DFT results

Compound & Case & Theory & Remark & Result \\
\hline
pristine α-quartz SiO2(0001) reconstructed to close the surface with siloxane bridges & reaction H2 → H* + H* (dissociative adsorption), in-plane supercell area of 1.44 nm² & HSE06-D3(BJ)//r²SCAN+rVV10 & another bond may react more easily; may be largely strain; one edge is a state of the slab's back & calculated thin-slab E_g including surface states in the adsorbed-product state 7.05 eV \\
Si(100)-(2×1), with one F on each dimer atom & etch step (*Si)2SiF2 + Cl2(g) → (*Si)SiClF2 + *SiCl (Cl2 breaking the Si-Si back bond; once the site has reacted with 1 F2), 1.18 nm² cell & HSE06-D3(BJ)//r²SCAN+rVV10 & its k-points omit Γ, so the gap may be too wide & calculated electronic gap of the starting thin slab model, counting surface states 1.91 eV; pre-reaction highest occupied energy level of the slab with respect to vacuum -7.13 eV; lowest unoccupied orbital energy of the initial slab on the absolute vacuum scale -5.22 eV; calculated thin-slab bandgap (transition state, surface states included) 1.52 eV \\
Ge(111) with a single hydrogen atom chemisorbed on each first-layer germanium atom & etch step (*Ge)GeHF2 → *GeF + GeHF(g) (GeHF leaving), simulation cell of 1.25 nm² & r²SCAN+rVV10 & its k-points omit Γ, so the gap may be too wide & calculated electronic gap of the starting thin slab model, counting surface states 1.48 eV; calculated E_LUMO − E_HOMO of the reacted thin slab (surface states counted, any gas product removed) 1.48 eV \\
NH2/NH-terminated β-Si3N4(0001) (6.0 and 6.0 nm⁻², respectively) & reaction Si-N-H* + BCl3 → Si-N-BCl2* + HCl (next cycle's ligand exchange; following N-H* + SiCl4 → N-SiCl3* + HCl and then N-SiCl3* + NH3 → N-SiCl2(NH2)* + HCl and then N-SiCl2(NH2)* + NH3 → N-SiCl(NH2)2* + HCl and then N-SiCl(NH2)2* + NH3 → N-Si(NH2)3* + HCl; the grafted Si is bonded to one NH of the surface), in-plane supercell area of 1.50 nm² & HSE06-D3(BJ)//r²SCAN+rVV10 & - & calculated E_gap (thin slab, incl. surface states, before reaction) 4.11 eV; vacuum-aligned highest occupied eigenvalue of the initial slab -4.95 eV; position of the initial slab's lowest empty electronic state relative to E_vac -0.84 eV; calculated electronic gap of the thin slab model with its surface states following the reaction and release of any volatile product 4.40 eV; energy of the slab's highest occupied state with respect to vacuum after reaction and desorption of any gaseous byproduct -5.62 eV; vacuum-aligned lowest empty level of the slab after reaction and purge of any gaseous product -1.22 eV \\
uncovered GaN (10-10) crystal face & etch step CF3I(g) → CF3 (on 1 Ga) + I (on 1 Ga), where the CF3 is held only through its F, with no bond from its C to the surface (CF3I breaking its C-I bond), simulation cell of 0.99 nm² & HSE06-D3(BJ)//r²SCAN+rVV10 & a far lower form of the product probably exists & calculated E_g of the thin slab with adsorbed products, surface states included 1.84 eV \\